DFT results

Within PET-OMat-S (machine-learned potential), ordered In₀.₄Ga₀.₄Al₀.₂P [Cm, No. 8] (+1% biaxial strain parallel to (010)) is found to have an energy relative to the unstrained structure of 2.155 meV atom⁻¹ and a mean in-plane stress (negative in compression) of 1.468 GPa. Within PET-MAD-S 1.6+D3(BJ) (machine-learned potential), Tl2Ga2Se3Te [P3m1] (-1.2% uniaxial strain along [11-20]) is found to have an energy relative to the unstrained structure of 0.708 meV atom⁻¹ and a uniaxial normal stress (compression negative) of -0.667 GPa. Within r²SCAN, CsORb [F-43m, No. 216] (-0.5% biaxial strain parallel to (001)) is found to have an energy relative to the unstrained structure of 0.397 meV atom⁻¹ and a mean in-plane stress (negative in compression) of -0.362 GPa. α-O₃Rh₂ (-1.5% biaxial strain parallel to (10-10)) was studied in MACE-MPA-0+D3(BJ) (machine-learned potential), where its energy relative to the unstrained structure equals 4.534 meV atom⁻¹ and its mean in-plane stress (negative in compression) equals -4.464 GPa. ordered Sn₀.₇₅Si₀.₂₅ [P3m1, No. 156] (-3% biaxial (0001) strain at constant perpendicular cell length) was studied in PBE+D3, where its energy relative to the unstrained structure equals 21.04 meV atom⁻¹ and its mean in-plane stress (negative in compression) equals -3.698 GPa. Within LDA, WMoSTe3 [Imm2] (-3% biaxial strain in the (010) plane, other dimensions held) is found to have an energy relative to the unstrained structure of 27.52 meV atom⁻¹ and a mean in-plane stress (negative in compression) of -6.941 GPa. Within PET-OMAD-S+D3(BJ) (machine-learned potential), Ba4ZrTiSn2O12 [I4/mmm] (+2% biaxial strain in the (100) plane, other dimensions held) is found to have an energy relative to the unstrained structure of 12.58 meV atom⁻¹ and a mean in-plane stress (negative in compression) of 7.086 GPa. Within r2SCAN+rVV10, Au2BrI [Amm2] (+2% biaxial strain in the (010) plane) (remark: doubtful: it includes the strain energy of another functional's geometry) is found to have an energy relative to the unstrained structure of 5.245 meV atom⁻¹. Within PBE+D3(BJ), CaHMgN [I4₁md, No. 109] (+1.5% biaxial strain parallel to (100)) is found to have an energy relative to the unstrained structure of 2.668 meV atom⁻¹ and a mean in-plane stress (negative in compression) of 2.229 GPa. Within PBE, Ge₁₁Si [P3m1, No. 156] (-1.5% uniaxial strain parallel to [11-20]) is found to have an energy relative to the unstrained structure of 2.084 meV atom⁻¹ and a uniaxial normal stress (compression negative) of -1.848 GPa. Within MACE-MPA-0 (machine-learned potential), YFe2B2 [I4/mmm] (-3% biaxial strain in the (100) plane) is found to have an energy relative to the unstrained structure of 22.14 meV atom⁻¹ and a mean in-plane stress (negative in compression) of -9.360 GPa. Within PBEsol, monoclinic LiO₂Y (-1.2% uniaxial strain parallel to [010]) is found to have an energy relative to the unstrained structure of 0.793 meV atom⁻¹ and a uniaxial normal stress (compression negative) of -1.630 GPa. SnSi4Ge5 [Cm] (+2.4% biaxial strain in the (010) plane) was studied in PET-OMat-S (machine-learned potential), where its energy relative to the unstrained structure equals 11.86 meV atom⁻¹ and its mean in-plane stress (negative in compression) equals 3.266 GPa. CdHgSSe [R3m] (+2.4% uniaxial strain along [0001], other dimensions held) was studied in LDA, where its energy relative to the unstrained structure equals 4.299 meV atom⁻¹ and its uniaxial normal stress (compression negative) equals 2.181 GPa. S₂TeZn₃ [I-4m2, No. 119] (-4.5% biaxial (001) strain at constant perpendicular cell length) was studied in Stillinger-Weber (force field), where its energy relative to the unstrained structure equals 77.66 meV atom⁻¹ and its mean in-plane stress (negative in compression) equals -13.46 GPa. NbO₄V [I4₁md, No. 109] (-1.5% uniaxial strain parallel to [001]) was studied in PET-OMat-S (machine-learned potential), where its energy relative to the unstrained structure equals 2.251 meV atom⁻¹ and its uniaxial normal stress (compression negative) equals -4.087 GPa. β-HV₂ [C2/m, No. 12] (-3% biaxial strain parallel to (001)) was studied in PET-MAD-S 1.6 (machine-learned potential), where its energy relative to the unstrained structure equals 12.31 meV atom⁻¹ and its mean in-plane stress (negative in compression) equals -7.202 GPa. CsRbCl8 [Pc] (-1.5% biaxial strain in the (100) plane) was studied in MACE-MPA-0 (machine-learned potential), where its energy relative to the unstrained structure equals 0.429 meV atom⁻¹ and its mean in-plane stress (negative in compression) equals -0.137 GPa. Within PBEsol, SnS [Pnma] (+1% uniaxial strain along [001]) is found to have an energy relative to the unstrained structure of 0.155 meV atom⁻¹ and a uniaxial normal stress (compression negative) of 0.235 GPa. Within r²SCAN, 8H-ZnS [P63mc] (+4.5% uniaxial strain along [0001]) is found to have an energy relative to the unstrained structure of 15.17 meV atom⁻¹ and a uniaxial normal stress (compression negative) of 5.537 GPa. B1 AgCl (-3% biaxial strain parallel to (110)) was studied in vdW-DF, where its energy relative to the unstrained structure equals 4.174 meV atom⁻¹ and its mean in-plane stress (negative in compression) equals -0.919 GPa. Within PBE0, O₂Sn [P3₁21, No. 152] (+1% biaxial strain parallel to (10-10)) (remark: doubtful: it includes the strain energy of another functional's geometry) is found to have an energy relative to the unstrained structure of 1.269 meV atom⁻¹. TlScF4 [P4/mmm] (+3% uniaxial strain along [001]) was studied in LDA, where its energy relative to the unstrained structure equals 3.194 meV atom⁻¹ and its uniaxial normal stress (compression negative) equals 2.405 GPa. ordered Cd₀.₅Hg₀.₅Te [P-4m2, No. 115] (-2% uniaxial strain parallel to [100]) was studied in Stillinger-Weber (force field), where its energy relative to the unstrained structure equals 2.036 meV atom⁻¹ and its uniaxial normal stress (compression negative) equals -0.963 GPa.